crystal	system	functional	remark	segregation energy referenced to the solute's lowest-energy site in bulk Rh (negative values favor segregation) [eV]
Zn diffusion along the coincidence interface between Rh (111) and the O-terminated (0001) face of α-quartz SiO2	surface cell ratio 13:4, misorientation 13.9°, ε1 = -1.5% and ε2 = -1.5% in SiO2	DFT-PBEsol	the same calculation in r2SCAN missed its lab check; an idealized interface	-0.96
S diffusion in fcc Rh along the Σ3 (112) symmetric tilt grain boundary with tilt axis [1-10]	-	DFT (r2SCAN)	this method missed its lab check	-1.24
Mg diffusion along the coincidence interface of Rh(111) with Al-terminated α-Al2O3(0001)	matched at 3:1 surface cells, rotated by 30°, Al2O3 strained by -2.2% and -2.2%	DFT (r2SCAN)	this method missed its lab check; an idealized interface; the cell's two interfaces act on each other across the thin layer	-0.48
Si diffusion along the coherent interface of Rh(111) with Ru(0001)	matched at 1:1 surface cells, rotated by 0°, Ru strained by -0.6% and -0.6%	RPBE	the same calculation in r2SCAN missed its lab check; an idealized interface	0.04